DFT results

Q: What does HSEsol give for monoclinic BaSrBiTaO₆ [Cm] (remark: doubtful: it includes the strain energy of another functional's geometry)?
A: The alloy formation enthalpy from the C2/m parent compounds Ba₂BiTaO₆ and Sr₂BiTaO₆ is 4.689 meV per atom.